Computed values

BaMgSe₂ (R3̄m, #166), under 2 GPa pressure | DFT (PBE) | calculated energy gap: 1.66 eV
HfTiS₄ (P2/m, #10) | rev-vdW-DF2 | minimum optical phonon frequency ω_min at the Γ point (imaginary modes negative): -82.19 cm^-1
beta-trisilicon tetranitride (P6₃/m, #176), +2% biaxial (0001) strain at constant perpendicular cell length | DFT (PBEsol) (remark: doubtful) | CBM effective mass: 0.81 m₀ [experiment: Si3N4 (amorphous): electron mass = 0.5 m_e (film, approximate value)]
Sr₂InNbN₄ (C2/m, #12) | PET-MAD-S 1.6+D3(BJ) (machine-learned potential) | B_0: 155 GPa
In₂Ga₃AsN₆ (P3m1, #156) | RPBE | density of states within about 0.4 eV of the Fermi energy: 0.070 states/eV per atom
Zn₄S₃Se (P3m1, #156) | Stillinger-Weber (force field) | V/N: 20.6 Å³/atom
Sn₃SSe₃Te₂, two-dimensional (2D) nanosheet | DFT (r2SCAN) (remark: doubtful) | electron affinity (EA): 5.53 eV
anatase titanium(IV) oxide | DFT (r2SCAN) (remark: doubtful: it includes the strain energy of another functional's geometry) | ΔH_f: -3.30 eV/atom [experiment: formation enthalpy = -938.7 kJ/mol (anatase, 298 K)]
LaAu (Cmcm, #63), biaxially strained by +1% in the (001) plane | MS2 | density of states within about 0.2 eV of the Fermi energy: 0.736 states/eV per atom | average Fermi velocity: 4.409 10⁵ m/s
VTiTaC₃ (I4mm, #107), biaxially strained by -0.8% in the (001) plane | PET-OMat-S (machine-learned potential) | V/N: 10.1 Å³/atom
rutile-type rhenium(IV) oxide | PW91 (remark: doubtful: it includes the strain energy of another functional's geometry) | ΔH_f: -1.42 eV/atom [experiment: ReO2 (orthorhombic, Pbcn): formation enthalpy = -449 kJ/mol (298 K)]
MnSe (I-4m2), on the lattice of MnS | SCAN | net magnetic moment μ: 0.00 Bohr magnetons per atom
W₂IrPt (Pmm2, #25) | WC | density of states within about 0.2 eV of the Fermi energy: 0.486 states/eV per atom | average Fermi velocity: 5.414 10⁵ m/s
Zr₂TaCo₂Si₃ (Cmc2₁, #36), biaxially strained by +0.8% in the (001) plane | DFT (PBEsol) | longest Zr–X distance (X = first-shell neighbor): 3.373 Å | relative change in the (001) interplanar spacing: -0.497 %
Ga₂AlSb₃ (P3m1, #156) | DFT (PBE) (remark: doubtful: the gap is so narrow that the bands may be crossed or inverted) | calculated energy gap: 0.05 eV
ZrPt₃Se₈ (P2/m, #10), under 4 GPa pressure | GFN1-xTB (tight binding) | density of states within about 0.4 eV of the Fermi energy: 0.506 states/eV per atom